According to AM05, rhombohedral Co₃Cu (112̄0) [R3̄m] (6.1 Å film) has a magnetic moment per atom of 1.29 μ_B/atom.

According to r2SCAN+rVV10, a neutral sulfur vacancy defect (Vac_S) (site 2 of 4) in monoclinic MoS₂Se₂Ti [Pm] (24-atom cell) has a density of states N(E) averaged over approximately E_F ± 0.4 eV of 0.339 states/eV per atom.

At the r2SCAN+D3(BJ) level, a substitutional niobium impurity at the vanadium site (Nb_V) in orthorhombic CaO₅V₂ [Pmmn] (12.5% Nb) (remark: not the ground state) shows a total spin moment m_s of the cell of 8 Bohr magnetons and a maximum local spin moment of 0.987 Bohr magnetons.

At the GW (G0W0@PBEsol) level, a substitutional sulfur impurity at the oxygen site (S_O) in rhombohedral C₂O₆SrZn [R3̄] (4.17% S) shows a calculated widest gap in the density of states around E_F of 6.048 eV and a calculated energy gap between occupied and unoccupied states of 6.048 eV.

At the PBEsol level, orthorhombic Ir₂Ni (001) [Pnma] (7.9 Å film) shows a work function Φ of 5.17 eV.

At the PBEsol level, orthorhombic CaO₆Pd₂Sr [Amm2] shows a bulk modulus of 151 GPa.

According to HSE06, a substitutional selenium impurity at the bromine site (Se_Br) in tetragonal Br₄I₂Rb₂Te [I4/m] (1 in 20) has a lattice parameter a of 8.010 Å, an avg. dopant–NN distance of 2.579 Å and a per-atom volume change ΔV/V_0 of 0.128 %.

According to HSE06, Zn substituting for Al (site 3 of 3) in BaSc4Al5 [P4/mmm] (1 in 20) has a substitution energy E_sub of 0.08 eV.

At the PBEsol level, a neutral Ti vacancy in TiCoGe2 [P4/nmm] (32-atom cell, from the pure elements) shows a formation enthalpy of 2.89 eV.

At the MACE-MPA-0 (machine-learned potential) level, Cd2Hg2ZnSe5 [Cm] shows an enthalpy of formation of -0.48 eV atom⁻¹.

At the PBEsol level, the (100) surface of LaRhNiSi2 [I-4m2] (4.1 Å film) shows a surface energy σ of 1.66 J m-2.

According to rev-vdW-DF2, monoclinic CoO₆Te₂Zn [P2₁/c] (remark: doubtful: it includes the strain energy of another functional's geometry) has a formation energy referenced to the Pnma phases of CoTeO₃ and ZnTeO₃ of 1.477 meV/atom.

At the PBE0 level, monoclinic Ag₄GeMg₂Se₈Sn [C2] shows a strong-absorption edge at α = 10 × 10⁴ cm⁻¹ of 3.005 eV, an optical reflectance for 589 nm light of 21.16 %, an index of refraction n for 589 nm light of 2.704, an absorption index k at 589 nm of 0.005, an index of refraction n for 193 nm light of 2.234 and an absorption index k at 193 nm of 1.364.

At the HSE06 level, a neutral platinum vacancy defect (Vac_Pt) (next to 4 Ga and 8 Pt) in tetragonal GaPt₆Ti [P4/mmm] (32-atom cell, from the pure elements) (remark: doubtful: it includes the strain energy of another functional's geometry) shows a formation enthalpy of 1.45 eV.

At the PBEsol level, the (001) surface of ZrVSe4 [P21] (13.1 Å film) shows a surface energy σ of 0.92 J m-2.

According to HSE06, monoclinic CdHg₂S₅Zn₂ [Cm] has an enthalpy of formation of -0.60 eV atom⁻¹.

According to LC-ωPBE, a substitutional carbon impurity at the nitrogen site (C_N) in monoclinic NO₃Sc₃ [P2₁/m] (1 in 4) has a calculated widest gap in the density of states around E_F of 6.600 eV, a calculated energy gap between occupied and unoccupied states of 6.600 eV, a total spin moment m_s of the cell of 1 Bohr magnetons and a maximum local spin moment of 0.548 Bohr magnetons.

According to HSE06+D3, a 2D sheet of monoclinic Hf₂S₃Te [C2/m] (1 layer) has an ionization potential (IP) of 5.41 eV.

According to PBEsol, trigonal CIn₂NV₄ [P3̄m1] has an enthalpy of formation of -0.58 eV atom⁻¹.

At the MACE-MPA-0 (machine-learned potential) level, tetragonal CoFeGa [I4mm] shows an enthalpy of formation of -0.13 eV atom⁻¹.

At the HSE06 level, a neutral Ga-on-Si antisite in RuCoGaSi [F-43m] (32-atom cell) shows a density of states N(E) averaged over approximately E_F ± 0.4 eV of 0.217 states/eV per atom.

At the optPBE-vdW level, a substitutional rhenium impurity at the iron site (Re_Fe) (6-fold site) in inverse spinel Fe₃O₄ (8.33% Re) (remark: doubtful) shows a density of states N(E) averaged over approximately E_F ± 0.4 eV of 0.891 states/eV per atom, a spin polarization near the Fermi level of -47.46 %, a total spin moment m_s of the cell of 44.58 Bohr magnetons and a maximum local spin moment of 3.767 Bohr magnetons.

According to rMS-RPBEl, a neutral Li interstitial in In6As5Sb [P-1] (24-atom cell, from the pure elements) (remark: doubtful: it includes the strain energy of another functional's geometry) has a formation enthalpy of -0.48 eV.

According to r2SCAN+D3(BJ), a substitutional indium impurity at the magnesium site (In_Mg) in tetragonal HgMgP₄Si₂ [I4̄] (1 in 8) has a calculated widest gap in the density of states around E_F of 1.681 eV and a calculated energy gap between occupied and unoccupied states of 0.000 eV.